Computed values

Compound; System; Theory; Remark; Result
H-covered Ge(001)-2×1; neutral N atom on Ge's site, 1.28 nm² cell; HSE06-D3(BJ)//r2SCAN+rVV10; "r2SCAN+rVV10 missed its lab check; may include the trapping of the dopant's carrier"; "E(top layer) − E(layer 9) -1.59 eV; energy of the atom in the third layer under a dimer row relative to the ninth layer -0.66 eV; fourth-layer segregation energy under a dimer row, referenced to the ninth layer, negative if favourable -0.38 eV; segregation energy from layer 9 to layer 6, negative if favorable -0.03 eV; ΔE_seg (ninth layer to top layer, H of that site removed as ½ H2), negative if favourable -1.37 eV"
clean Si(001)-2×1, strained by −1.5% in its plane; neutral Te atom on Si's site, 2.29 nm² cell; HSE06-D3(BJ)//r2SCAN+rVV10; "r2SCAN+rVV10 missed its lab check; includes a rearrangement of the surface; its electronic state is in doubt; may include the trapping of the dopant's carrier"; "E(top layer) − E(layer 9) -3.68 eV; energy of the atom in the third layer under a dimer row relative to the ninth layer -1.14 eV; fourth-layer segregation energy under a dimer row, referenced to the ninth layer, negative if favourable -1.24 eV"
clean Ge(001)-(2×1) under −3.0% biaxial strain; neutral In atom on Ge's site, 1.20 nm² cell; RPBE//r2SCAN+rVV10; r2SCAN+rVV10 missed its lab check; "E(top layer) − E(layer 9) -1.08 eV; ΔE_seg (L9 → L2), <0 favourable -0.48 eV; E(layer 3, between dimer rows) − E(layer 9) -0.43 eV; segregation energy from the ninth to the fourth atomic layer (between the dimer rows), negative if favourable -0.20 eV; fourth-layer segregation energy under a dimer row, referenced to the ninth layer, negative if favourable -0.10 eV; segregation energy from layer 9 to layer 6, negative if favorable -0.07 eV"
bare Si(001)-2×1 in a supercell containing four dimers; neutral N atom on Si's site, 1.18 nm² cell; HSE06-D3(BJ)//r2SCAN+rVV10; "r2SCAN+rVV10 missed its lab check; includes a rearrangement of the surface"; "E(top layer) − E(layer 9) -2.25 eV; E(layer 3, between dimer rows) − E(layer 9) 0.22 eV; energy of the atom in the third layer under a dimer row relative to the ninth layer -1.34 eV; segregation energy from the ninth to the fourth atomic layer (between the dimer rows), negative if favourable 0.11 eV; fourth-layer segregation energy under a dimer row, referenced to the ninth layer, negative if favourable -1.31 eV; segregation energy from layer 9 to layer 6, negative if favorable 0.14 eV"
clean Si(001)-(2×1) under +1.5% biaxial strain; neutral Pb atom on Si's site, 2.44 nm² cell; rev-vdW-DF2//r2SCAN+rVV10; r2SCAN+rVV10 missed its lab check; "E(top layer) − E(layer 9) -1.73 eV; ΔE_seg (L9 → L2), <0 favourable -0.54 eV; E(layer 3, between dimer rows) − E(layer 9) -0.44 eV; segregation energy from the ninth to the fourth atomic layer (between the dimer rows), negative if favourable -0.32 eV; fourth-layer segregation energy under a dimer row, referenced to the ninth layer, negative if favourable 0.07 eV; segregation energy from layer 9 to layer 6, negative if favorable -0.03 eV"